DFT results

Task: estimate the PBE+D3(BJ) result for trigonal NbWS3Te (P3m1).
Answer: lattice parameter a 3.228 Å and cell parameter along the c axis 12.76 Å

Q: What does DFT-PBEsol give for rhombohedral GaAlNAs (R3m)?
A: The lattice parameter a is 3.501 Å, the cell parameter along the c axis is 18.11 Å, the density is 4.812 g/cm³, the mean nearest-neighbor separation is 2.087 Å and the separation of the closest pair of atoms is 1.975 Å.